First-principles data

compound & space group & functional & remark & formation enthalpy [eV/atom] \\
\hline
FeZnTe2 & R3m & GGA-PBEsol & not the ground state & 0.04 \\
Mo2CuCo & P3m1 & GGA-PBEsol & - & 0.30 \\
Sn2CO & R-3m, no. 166 & revTPSS & doubtful: it includes the strain energy of another functional's geometry & 0.11 \\
SnZnSSe & R3m, no. 160 & GGA-PBE & doubtful: it includes the strain energy of another functional's geometry & -0.43 \\
LaCuZn & Imm2 & PBE+D3(BJ) & - & -0.24 \\
lanthanum platinum arsenide La3Pt3As4 & I-43d, no. 220 & PBEsol+SOC & doubtful: it includes the strain energy of another functional's geometry & -1.01 \\
potassium lanthanum hafnium oxide KLaHf2O6 & I-42m, no. 121 & MACE-MPA-0 (machine-learned potential) & - & -3.44 \\
MoReS3Se & P3m1, no. 156 & GGA-PBE & doubtful: it includes the strain energy of another functional's geometry & -0.50 \\
NiCoCu4Al6 & P2/m & SevenNet-l3i5 (machine-learned potential) & - & -0.29 \\
lutetium gallium aluminum oxide Lu2GaAlO6 & R3, no. 146 & rSCAN & doubtful: it includes the strain energy of another functional's geometry & -3.23 \\
perovskite BaSnO3 & - & TPSS & doubtful: it includes the strain energy of another functional's geometry & -2.35 \\
ordered PtSn0.5Si0.5 & Pmn21, no. 31 & r²SCAN & - & -0.59 \\